Relaxed structures from a DFT study of interstitial O at the Ga core of the 30° Shockley partial in GaAs (F-43m)

They can include metastable forms and reference structures, such as a clean host or a free molecule. Learned potentials proposed many of the starting structures, and made any amorphous part.

The defect in the perfect supercell (As288Ga288O, charge +2), relaxed in r2SCAN:
577
Lattice="20.8284 -19.6372 0 20.8284 19.6372 0 0 0 16.0337" pbc="T T T"
As 20.822 -17.184 0
Ga 23.136 -16.367 0.002
As 16.206 -13.871 0.004
As 23.14 -13.909 0.002
Ga 18.522 -13.07 0.004
Ga 25.454 -13.094 0.003
As 11.568 -10.608 0.003
As 18.52 -10.618 0.002
As 25.456 -10.637 0.002
Ga 13.886 -9.803 0.004
Ga 20.834 -9.81 0.002
Ga 27.769 -9.822 0.003
As 20.835 -7.355 0.001
As 27.772 -7.364 0.002
As 13.887 -7.349 0.002
Ga 9.255 -6.536 0.003
Ga 16.203 -6.538 0.003
Ga 23.149 -6.543 0.001
Ga 30.086 -6.546 0.002
As 37.066 -4.182 0.031
As 9.257 -4.082 0.002
As 16.205 -4.084 0.001
As 23.152 -4.087 0
Ga 4.628 -3.274 0.003
Ga 11.572 -3.269 0.002
Ga 18.52 -3.271 0.002
Ga 25.467 -3.272 0
As 4.627 -0.818 0.002
As 11.573 -0.814 0.001
As 18.521 -0.817 0.001
As 25.47 -0.815 -0.001
As 39.346 -0.835 0.01
Ga 6.94 -0.001 0.002
Ga 13.888 -0.002 0.002
Ga 20.836 -0.003 0.001
As 6.939 2.454 0.001
As 13.888 2.452 0.001
As 20.835 2.452 0.001
As 27.779 2.459 0
Ga 9.254 3.266 0.003
Ga 16.203 3.265 0.002
Ga 23.148 3.27 0.001
Ga 30.09 3.282 0.004
Ga 37.033 3.318 0.013
As 9.254 5.719 0.001
As 16.203 5.718 0.002
As 23.147 5.727 0.001
As 30.087 5.739 0.002
Ga 11.57 6.529 0.004
Ga 18.518 6.534 0.002
Ga 25.459 6.546 0.002
Ga 32.392 6.578 0.007
As 11.568 8.98 0.002
As 18.518 8.987 0.003
As 25.459 9.002 0.002
Ga 13.887 9.784 0.009
Ga 20.829 9.81 0.003
Ga 27.771 9.822 0.003
As 13.887 12.23 0.004
As 20.83 12.266 0.003
As 27.771 12.279 0.002
Ga 16.218 13.018 0.03
Ga 23.142 13.088 0.003
As 23.144 15.544 0.003
Ga 20.829 19.63 0.004
Ga 34.678 0.217 0.085
As 34.68 2.631 0.057
Ga 19.67 -16.359 2.006
As 19.672 -13.902 2.006
As 26.613 -13.909 2.006
Ga 15.043 -13.067 2.013
Ga 21.985 -13.089 2.007
As 15.044 -10.614 2.009
As 21.987 -10.632 2.006
As 28.929 -10.639 2.005
Ga 10.41 -9.801 2.009
Ga 17.36 -9.806 2.008
Ga 24.3 -9.818 2.007
As 17.361 -7.352 2.006
As 24.303 -7.361 2.006
As 31.246 -7.368 2.002
As 10.413 -7.347 2.007
Ga 33.562 -6.559 1.999
Ga 12.729 -6.536 2.007
Ga 19.676 -6.541 2.006
Ga 26.616 -6.546 2.006
As 5.786 -4.088 2.006
As 12.731 -4.082 2.006
As 19.679 -4.087 2.005
As 26.624 -4.089 2.003
As 33.563 -4.1 1.996
Ga 8.098 -3.268 2.006
Ga 15.046 -3.27 2.007
Ga 21.993 -3.273 2.005
Ga 28.94 -3.274 1.997
Ga 35.867 -3.272 1.972
As 1.159 -0.819 2.007
As 8.099 -0.813 2.006
As 15.047 -0.816 2.006
As 21.995 -0.818 2.004
As 28.943 -0.815 2
As 35.87 -0.8 1.978
Ga 3.471 -0.001 2.007
Ga 10.414 -0.001 2.007
Ga 17.363 -0.003 2.006
Ga 24.309 -0.001 2.004
Ga 31.262 -0.005 1.985
Ga 38.182 0.009 2.004
As 3.469 2.456 2.005
As 10.414 2.453 2.006
As 17.362 2.451 2.006
As 24.306 2.455 2.004
As 31.243 2.462 2.009
As 38.184 2.466 2.005
Ga 5.783 3.272 2.006
Ga 12.729 3.265 2.008
Ga 19.676 3.266 2.006
Ga 26.619 3.273 2.005
As 12.73 5.718 2.007
As 19.676 5.721 2.007
As 26.617 5.731 2.006
As 33.541 5.801 2.031
Ga 8.099 6.542 2.006
Ga 15.046 6.527 2.01
Ga 21.988 6.541 2.007
Ga 28.929 6.552 2.008
As 15.048 8.978 2.012
As 21.988 8.997 2.007
As 28.929 9.009 2.007
Ga 10.415 9.812 2.004
Ga 17.365 9.784 2.019
Ga 24.3 9.817 2.007
As 17.37 12.231 2.03
As 24.3 12.274 2.006
Ga 19.673 13.081 2.009
Ga 26.613 13.093 2.007
As 19.675 15.54 2.009
Ga 21.987 16.36 2.009
Ga 33.522 3.364 2.06
As 20.827 -17.178 4.009
Ga 23.141 -16.363 4.011
As 16.199 -13.898 4.011
As 23.143 -13.906 4.01
Ga 18.514 -13.085 4.011
Ga 25.456 -13.091 4.011
As 11.564 -10.601 4.02
As 18.515 -10.629 4.01
As 25.459 -10.634 4.009
Ga 13.885 -9.803 4.014
Ga 20.829 -9.816 4.011
Ga 27.773 -9.819 4.01
As 20.832 -7.36 4.01
As 27.776 -7.362 4.008
As 13.887 -7.349 4.011
Ga 9.253 -6.533 4.01
Ga 16.203 -6.538 4.011
Ga 23.146 -6.545 4.01
Ga 30.091 -6.547 4.007
As 9.257 -4.079 4.01
As 16.205 -4.085 4.01
As 23.151 -4.089 4.008
As 30.094 -4.09 4.004
As 37.024 -4.08 3.992
Ga 4.628 -3.272 4.012
Ga 11.572 -3.268 4.011
Ga 18.52 -3.273 4.01
Ga 25.465 -3.274 4.008
Ga 32.408 -3.272 4.001
As 4.629 -0.815 4.011
As 11.574 -0.814 4.01
As 18.522 -0.818 4.009
As 25.468 -0.817 4.007
As 32.407 -0.814 4.002
As 39.342 -0.813 4.006
Ga -0.001 0.002 4.01
Ga 6.942 0.002 4.011
Ga 13.889 -0.002 4.011
Ga 20.837 -0.004 4.01
Ga 27.782 0 4.006
Ga 34.719 0.005 3.997
As 6.942 2.458 4.009
As 13.889 2.452 4.011
As 20.835 2.45 4.009
As 27.773 2.458 4.01
As 34.711 2.47 4.011
Ga 9.257 3.272 4.01
Ga 16.204 3.264 4.012
Ga 23.148 3.269 4.01
Ga 30.084 3.276 4.012
Ga 37.025 3.283 4.011
As 9.258 5.728 4.009
As 16.206 5.717 4.013
As 23.147 5.726 4.01
As 30.085 5.737 4.013
Ga 11.573 6.542 4.01
Ga 18.52 6.53 4.016
Ga 25.459 6.545 4.01
Ga 32.385 6.589 4.032
As 11.574 8.998 4.008
As 18.523 8.982 4.02
As 25.459 9.002 4.01
Ga 13.889 9.812 4.01
Ga 20.832 9.812 4.013
Ga 27.77 9.823 4.011
As 13.889 12.269 4.007
As 20.831 12.269 4.013
As 27.771 12.279 4.01
Ga 16.199 13.095 4.008
Ga 23.143 13.089 4.012
As 23.144 15.546 4.012
Ga 18.511 16.365 4.008
Ga 19.669 -16.361 6.015
As 19.671 -13.904 6.014
As 26.615 -13.907 6.014
Ga 15.04 -13.081 6.016
Ga 21.985 -13.09 6.015
As 15.042 -10.625 6.015
As 21.987 -10.633 6.014
As 28.931 -10.636 6.013
Ga 10.404 -9.789 6.018
Ga 17.357 -9.813 6.015
Ga 24.301 -9.819 6.014
As 17.359 -7.358 6.014
As 24.304 -7.362 6.013
As 31.246 -7.364 6.012
As 10.41 -7.339 6.016
Ga 12.728 -6.535 6.016
Ga 19.674 -6.544 6.015
Ga 26.619 -6.547 6.013
Ga 33.561 -6.548 6.011
As 5.787 -4.087 6.015
As 12.731 -4.081 6.014
As 19.678 -4.089 6.013
As 26.622 -4.09 6.012
As 33.562 -4.091 6.007
Ga 8.099 -3.267 6.015
Ga 15.047 -3.27 6.015
Ga 21.992 -3.275 6.014
Ga 28.937 -3.275 6.011
Ga 35.875 -3.27 6.006
As 1.156 -0.815 6.013
As 8.101 -0.811 6.014
As 15.048 -0.816 6.014
As 21.995 -0.819 6.013
As 28.938 -0.817 6.011
As 35.872 -0.81 6.006
Ga 3.47 0.001 6.015
Ga 10.415 0.002 6.015
Ga 17.363 -0.005 6.015
Ga 24.31 -0.003 6.014
Ga 31.251 0.002 6.011
Ga 38.185 0.005 6.012
As 17.364 2.449 6.014
As 3.47 2.458 6.014
As 10.415 2.457 6.014
As 24.304 2.454 6.014
As 31.245 2.46 6.013
As 38.183 2.462 6.013
Ga 5.784 3.273 6.015
Ga 12.731 3.27 6.015
Ga 19.678 3.262 6.015
Ga 26.615 3.272 6.015
Ga 33.557 3.282 6.016
As 12.731 5.726 6.013
As 19.68 5.715 6.016
As 26.614 5.73 6.015
As 33.553 5.743 6.015
Ga 8.101 6.545 6.014
Ga 15.046 6.539 6.014
Ga 21.99 6.54 6.015
Ga 28.925 6.55 6.016
As 15.046 8.995 6.013
As 21.991 8.997 6.015
As 28.927 9.008 6.015
Ga 10.417 9.816 6.013
Ga 17.358 9.816 6.015
Ga 24.302 9.817 6.015
As 17.357 12.276 6.013
As 24.302 12.274 6.015
Ga 19.67 13.091 6.015
Ga 26.614 13.094 6.016
As 19.669 15.548 6.013
Ga 21.983 16.364 6.014
As 20.827 -17.178 8.018
Ga 23.14 -16.363 8.019
As 16.199 -13.899 8.018
As 23.142 -13.907 8.018
Ga 18.513 -13.086 8.019
Ga 25.456 -13.092 8.018
As 11.566 -10.608 8.012
As 18.515 -10.63 8.018
As 25.459 -10.635 8.017
Ga 13.884 -9.805 8.018
Ga 20.829 -9.817 8.018
Ga 27.773 -9.82 8.018
As 13.887 -7.351 8.018
As 20.832 -7.361 8.017
As 27.775 -7.363 8.017
Ga 9.253 -6.532 8.021
Ga 16.202 -6.54 8.019
Ga 23.145 -6.546 8.018
Ga 30.09 -6.548 8.018
As 9.257 -4.078 8.019
As 16.205 -4.085 8.018
As 23.15 -4.09 8.017
As 30.092 -4.091 8.016
As 37.026 -4.084 8.018
Ga 4.627 -3.272 8.019
Ga 11.572 -3.267 8.019
Ga 18.52 -3.273 8.019
Ga 25.464 -3.275 8.018
Ga 32.406 -3.274 8.014
As 4.629 -0.815 8.017
As 11.574 -0.813 8.018
As 18.522 -0.819 8.018
As 25.468 -0.818 8.018
As 32.406 -0.816 8.018
As 39.342 -0.813 8.018
Ga -0.001 0.002 8.018
Ga 6.942 0.002 8.019
Ga 13.889 -0.001 8.018
Ga 20.837 -0.005 8.019
Ga 27.783 -0.001 8.02
Ga 34.717 0.005 8.014
As 20.836 2.449 8.019
As 6.942 2.458 8.018
As 13.889 2.453 8.017
As 27.774 2.456 8.017
As 34.711 2.468 8.019
Ga 9.257 3.272 8.019
Ga 16.205 3.265 8.017
Ga 23.147 3.269 8.019
Ga 30.086 3.273 8.019
Ga 37.025 3.282 8.018
As 9.258 5.728 8.018
As 16.206 5.718 8.015
As 23.147 5.725 8.019
As 30.086 5.734 8.017
Ga 11.573 6.542 8.018
Ga 18.519 6.535 8.016
Ga 25.458 6.545 8.02
Ga 32.389 6.579 8.006
As 11.574 8.998 8.017
As 18.52 8.989 8.012
As 25.459 9.002 8.019
Ga 13.889 9.811 8.017
Ga 20.831 9.814 8.018
Ga 27.77 9.823 8.02
As 13.889 12.268 8.015
As 20.83 12.271 8.017
As 27.771 12.28 8.019
Ga 16.2 13.092 8.019
Ga 23.142 13.09 8.018
As 23.143 15.547 8.017
Ga 18.512 16.366 8.018
Ga 19.67 -16.36 10.024
As 19.671 -13.903 10.023
As 26.613 -13.909 10.022
Ga 15.042 -13.072 10.019
Ga 21.984 -13.09 10.023
As 15.044 -10.618 10.021
As 21.986 -10.633 10.021
As 28.928 -10.639 10.021
Ga 10.41 -9.801 10.021
Ga 17.359 -9.808 10.022
Ga 24.299 -9.819 10.022
As 17.361 -7.354 10.022
As 24.302 -7.363 10.021
As 31.244 -7.37 10.021
As 10.413 -7.348 10.022
Ga 33.561 -6.562 10.024
Ga 12.729 -6.536 10.023
Ga 19.676 -6.542 10.023
Ga 26.615 -6.548 10.021
As 5.786 -4.088 10.022
As 12.731 -4.082 10.022
As 19.679 -4.088 10.022
As 26.622 -4.091 10.021
As 33.559 -4.103 10.017
Ga 8.098 -3.267 10.024
Ga 15.046 -3.27 10.023
Ga 21.993 -3.274 10.023
Ga 28.937 -3.276 10.025
Ga 35.861 -3.272 10.027
As 1.159 -0.818 10.02
As 8.099 -0.813 10.023
As 15.047 -0.816 10.022
As 21.996 -0.819 10.023
As 28.944 -0.817 10.024
As 35.871 -0.805 10.025
Ga 3.471 -0.001 10.023
Ga 10.414 0 10.023
Ga 17.363 -0.003 10.023
Ga 24.309 -0.002 10.023
Ga 31.264 -0.011 10.039
Ga 38.184 0.007 10.022
As 3.468 2.456 10.023
As 10.414 2.454 10.021
As 17.362 2.451 10.021
As 24.306 2.454 10.023
As 31.245 2.456 10.022
As 38.184 2.465 10.023
Ga 5.782 3.272 10.024
Ga 12.73 3.266 10.022
Ga 19.676 3.266 10.022
Ga 26.619 3.273 10.023
Ga 33.531 3.342 9.987
As 12.73 5.719 10.02
As 19.676 5.721 10.021
As 26.617 5.73 10.022
As 33.545 5.783 10.006
Ga 8.099 6.541 10.023
Ga 15.046 6.529 10.019
Ga 21.988 6.541 10.023
Ga 28.929 6.551 10.022
As 15.048 8.981 10.014
As 21.988 8.997 10.021
As 28.929 9.008 10.022
Ga 10.415 9.81 10.023
Ga 17.362 9.795 10.015
Ga 24.3 9.817 10.023
As 17.363 12.247 10.009
As 24.3 12.274 10.022
Ga 19.671 13.084 10.022
Ga 26.612 13.093 10.024
As 19.672 15.543 10.019
Ga 21.985 16.362 10.022
As 20.822 -17.181 12.029
Ga 23.137 -16.366 12.028
As 16.204 -13.878 12.026
As 23.14 -13.909 12.026
Ga 18.52 -13.074 12.027
Ga 25.453 -13.095 12.026
As 11.568 -10.609 12.025
As 18.518 -10.621 12.026
As 25.455 -10.637 12.025
Ga 13.886 -9.803 12.026
Ga 20.833 -9.812 12.027
Ga 27.768 -9.824 12.025
As 20.834 -7.357 12.026
As 27.77 -7.366 12.023
As 13.887 -7.35 12.026
Ga 30.084 -6.553 12.024
Ga 9.255 -6.536 12.027
Ga 16.203 -6.538 12.027
Ga 23.148 -6.544 12.027
As 9.257 -4.082 12.027
As 16.205 -4.084 12.026
As 23.152 -4.088 12.026
As 30.1 -4.091 12.025
As 37.051 -4.139 11.993
Ga 4.628 -3.274 12.027
Ga 11.572 -3.269 12.027
Ga 18.52 -3.272 12.027
Ga 25.466 -3.273 12.027
Ga 32.431 -3.301 12.041
As 4.627 -0.818 12.027
As 11.573 -0.814 12.026
As 18.521 -0.817 12.026
As 25.47 -0.816 12.026
As 32.438 -0.826 12.042
As 39.347 -0.826 12.02
Ga 0.002 -0.004 12.025
Ga 6.94 -0.001 12.028
Ga 13.888 -0.002 12.027
Ga 20.836 -0.003 12.027
Ga 27.785 0 12.028
Ga 34.69 0.156 11.95
As 6.94 2.454 12.027
As 13.888 2.452 12.026
As 20.835 2.452 12.026
As 27.779 2.458 12.026
As 34.69 2.583 11.989
Ga 9.255 3.266 12.027
Ga 16.203 3.265 12.027
Ga 23.148 3.27 12.027
Ga 30.09 3.281 12.025
Ga 37.032 3.309 12.02
As 9.254 5.72 12.026
As 16.203 5.718 12.025
As 23.147 5.727 12.026
As 30.087 5.738 12.025
Ga 11.57 6.53 12.025
Ga 18.517 6.533 12.026
Ga 25.459 6.545 12.027
Ga 32.392 6.578 12.022
As 11.569 8.982 12.024
As 18.518 8.987 12.024
As 25.459 9.002 12.027
Ga 13.889 9.786 12.019
Ga 20.829 9.81 12.026
Ga 27.771 9.822 12.027
As 13.886 12.233 12.02
As 20.83 12.267 12.025
As 27.771 12.279 12.027
Ga 16.207 13.046 12.011
Ga 23.142 13.088 12.027
As 23.144 15.544 12.024
Ga 18.523 16.35 12.032
Ga 19.674 -16.343 14.033
As 19.676 -13.89 14.032
As 26.602 -13.921 14.031
Ga 15.043 -13.066 14.032
Ga 21.99 -13.083 14.032
As 28.903 -10.669 14.03
As 15.045 -10.614 14.031
As 21.99 -10.628 14.031
Ga 10.411 -9.801 14.032
Ga 17.36 -9.805 14.032
Ga 24.303 -9.816 14.031
As 17.361 -7.352 14.031
As 24.306 -7.36 14.03
As 31.184 -7.444 14.03
As 10.413 -7.348 14.031
Ga 33.492 -6.699 14.029
Ga 12.729 -6.536 14.032
Ga 19.676 -6.541 14.031
Ga 26.619 -6.545 14.031
As 33.479 -4.294 14.021
As 5.786 -4.088 14.031
As 12.731 -4.082 14.031
As 19.679 -4.086 14.03
As 26.627 -4.088 14.029
Ga 35.827 -3.673 14.037
Ga 8.098 -3.27 14.032
Ga 15.046 -3.27 14.031
Ga 21.993 -3.272 14.031
Ga 28.943 -3.274 14.031
As 1.155 -0.822 14.03
As 8.099 -0.815 14.031
As 15.047 -0.816 14.031
As 21.995 -0.817 14.03
As 28.949 -0.814 14.029
As 35.829 -0.336 14.047
Ga 3.468 -0.005 14.032
Ga 10.414 -0.001 14.032
Ga 17.362 -0.003 14.031
Ga 24.309 -0.001 14.03
Ga 31.266 0.007 14.033
Ga 38.251 0.028 14.035
As 3.464 2.45 14.031
As 10.414 2.453 14.031
As 17.362 2.451 14.03
As 24.307 2.456 14.03
As 31.248 2.467 14.03
As 38.185 2.489 14.033
Ga 5.777 3.263 14.032
Ga 12.729 3.266 14.031
Ga 19.676 3.266 14.031
Ga 26.62 3.274 14.031
Ga 33.54 3.334 14.031
As 12.729 5.719 14.03
As 19.676 5.721 14.03
As 26.618 5.731 14.031
As 33.549 5.78 14.03
Ga 8.086 6.52 14.031
Ga 15.045 6.53 14.031
Ga 21.988 6.541 14.031
Ga 28.929 6.552 14.031
As 15.044 8.982 14.03
As 21.987 8.997 14.031
As 28.929 9.009 14.031
Ga 10.385 9.757 14.031
Ga 17.359 9.796 14.03
Ga 24.3 9.816 14.032
As 17.36 12.248 14.03
As 24.3 12.273 14.031
Ga 19.67 13.074 14.031
Ga 26.613 13.092 14.032
As 19.681 15.531 14.029
Ga 21.989 16.359 14.031
O 35.241 -1.973 14.253
As 30.11 -4.084 16.03
Ga 32.447 -3.287 16.005
As 32.444 -0.811 16.019
Ga 27.785 0.001 16.031
Ga 18.522 16.339 16.031
